Computed values

- wurtzite GaN [P63mc], Al on Ga's site next to Si on Ga's site, charge +1, atom: N with 1 Si at 1.79 Å, 1 Al at 1.95 Å and 2 Ga at 2.02 Å, 1.8 Å from the defect: r2SCAN Bader charge of N (ground state) -2.03 e, change in the Bader charge of N (from the perfect crystal) -0.42 e
- clean Mo(110) surface, N atom (in C10H24N3W; bonded to C and W, and to Mo of the surface) of reacted W(NtBu)2(NMe2)2 (split into C10H24N3W (on Mo) and C2H6N (on Mo)), θ = 0.65 nm⁻²: r2SCAN on r2SCAN+rVV10 geometries (remark: other products may be lower) Bader charge of N (ground state) -1.25 e, Bader charge of N (with the core hole, counting its charge) -1.19 e, adsorbate's gain of Bader electrons with the core hole (which overstates the charge transfer) 0.83
- monoclinic hafnia [P2_1/c], defect pair of an interstitial N atom and Zr incorporated on the Hf sublattice, charge +3, atom: N with 3 O at 1.40 to 1.44 Å, 1 Zr at 2.36 Å and 2 Hf at 2.82 to 2.85 Å, part of the defect: r2SCAN Bader charge of N (ground state) 0.41 e